First-principles data

Task: estimate the RS-DDH result for Al substituting for Si in Cu2SiO3 (Cmc21) (1 in 6).
Answer: computed widest gap near the Fermi level 2.482 eV, computed gap between filled and empty levels 0.491 eV, net spin moment of the cell 1 μB and largest spin moment on one atom 0.233 μB

Task: estimate the HSE06 result for Sc₃SiSe₂(010) (C2/c, no. 15) (5.7 Å thin film) (remark: doubtful: it includes the strain energy of another functional's geometry).
Answer: surface energy 1.6 J/m2

Q: What does PET-OMat-S (machine-learned potential) give for ordered In₀.₂Ga₀.₈P (I-4m2, no. 119)?
A: The bulk modulus is 72 GPa.

Task: estimate the r2SCAN result for the (010) surface of V3Se4 (C2/m) (8.3 Å film) (remark: not the ground state).
Answer: largest spin moment on one atom 2.312 μB

Q: What does r2SCAN+D3(BJ) give for the (11-20) face of FrKCl₂ (francium potassium chloride) (R-3m, no. 166) (7.0 Å thin film)?
A: The computed smallest direct gap is 4.506 eV.

Q: What does rev-vdW-DF2 give for a sheet of HfVS2Te2 (P2/m) (2 layers)?
A: The mean distance to the nearest neighbour is 2.547 Å, the height between the outermost atoms is 10.31 Å and the mean spacing of the layers is 6.430 Å.

Task: estimate the LDA result for Se substituting for Te in Mg3HgTe4 (P-43m) (1 in 16) (remark: doubtful: it includes the strain energy of another functional's geometry).
Answer: substitution energy -0.5 eV

Q: What does HSE06 give for Ca₂AuO₂Cl (R-3m, no. 166)?
A: The lattice constant a is 3.764 Å, the lattice constant c is 27.96 Å, the density is 5.004 g/cm³, the mean distance to the nearest neighbour is 2.255 Å and the mean distance from Ca to its 3 nearest neighbours is 2.249 Å.

Q: What does r2SCAN give for the Mg-La-Ag compound MgLaAg (P-62m, no. 189)?
A: The density of states within about 0.4 eV of the Fermi level is 0.889 states/eV per atom.

Q: What does PBEsol give for FeAs4 (C2/m)?
A: The density of states within about 0.2 eV of the Fermi level is 0.086 states/eV per atom, the shear modulus (Hill average) is 76.45 GPa, the Young's modulus (Hill average) is 187.6 GPa, the Poisson's ratio (Hill average) is 0.227, the longitudinal speed of sound in a polycrystal is 5.706 km/s and the transverse speed of sound in a polycrystal is 3.392 km/s.

Task: estimate the PBEsol+DMFT result for the Ti-Pd compound Ti₃Pd₅ (P4/mmm, no. 123).
Answer: largest lasting moment of a d shell in the paramagnet 0.199 μB and largest instantaneous moment of a d shell 1.609 μB

Q: What does HSE06+D3 give for ordered Hf₀.₇₅Zr₀.₂₅S₂ (R-3m, no. 166)?
A: The energy of mixing from HfS2 and ZrS2 in the R-3m structure is 0.831 meV/atom.

Q: What does HSE06 give for the (110) face of Y-Ag-Al compound YAg₂Al (Fm-3m, no. 225) (4.8 Å thin film) (remark: doubtful: it includes the strain energy of another functional's geometry)?
A: The surface energy is 1.0 J/m2.

Task: estimate the r2SCAN result for AgSnSiAs₃ (P1, no. 1).
Answer: transverse speed of sound in a polycrystal 2.281 km/s and elastic Debye temperature 260.2 K

Q: What does PET-OMAD-S (machine-learned potential) give for Ag2HgGeTe4 (I-4)?
A: The bulk modulus is 44 GPa.

Task: estimate the HSE06 result for a neutral Ga vacancy (site 4 of 7) in Ga7AlAs7Sb (R3m) (48-atom cell, from the pure elements) (remark: doubtful: it includes the strain energy of another functional's geometry).
Answer: formation energy 4.1 eV

Q: What does HSE06 give for a neutral Ga vacancy defect (VGa) (5-fold site) in ordered SrAu₂Ga₁.₅Al₀.₅ (P-4m2, no. 115) (periodic cell with 30 atoms)?
A: The density of states within about 0.4 eV of the Fermi level is 0.379 states/eV per atom.

Task: estimate the PBEsol result for Ta substituting for Ti in Ti2ZnN (P63/mmc) (1 in 16).
Answer: substitution energy 0.9 eV

Task: estimate the rev-vdW-DF2 result for Cr3WMo2C6 (P3m1).
Answer: density of states within about 0.4 eV of the Fermi level 0.307 states/eV per atom

Task: estimate the MACE-MPA-0 (machine-learned potential) result for MgPb₃TeS₂Se (P1, no. 1).
Answer: formation energy -0.6 eV/atom

Task: estimate the PBEsol result for YSi (Cmcm).
Answer: elastic Debye temperature 450.5 K

Task: estimate the r2SCAN result for a vanadium-for-U substitution in Cs₂US₄ (cesium uranium sulfide) (I4/mmm, no. 139) (substituted fraction x = 1/5).
Answer: net spin moment of the cell 1 μB and largest spin moment on one atom 0.221 μB

Q: What does HSEsol give for the Nb-Mo compound Nb₃Mo₅ (Im-3m, no. 229)?
A: The density of states within about 0.4 eV of the Fermi level is 0.459 states/eV per atom.

Q: What does HISS give for ZnAlPS(11-20) (R3m, no. 160) (9.6 Å thin film)?
A: The electron affinity is 3.8 eV.